Task: estimate the DD-PBE0 on HSE06 geometries result for O on C's site next to a vacancy of Si in 3C-SiC [F-43m] (3C polytype, charge -1, spin 1/2, about Cs symmetry, nucleus: C with 4 Si at 1.88 to 1.91 Å, 2.94 Å from the atom with the most spin, mean of 2 alike).
Answer: isotropic ¹³C hyperfine coupling a 15.9 MHz, axial ¹³C hyperfine coupling b (A∥ = a + 2b) 3.83 MHz and net spin on the atom (in its Voronoi cell) 0.035 electrons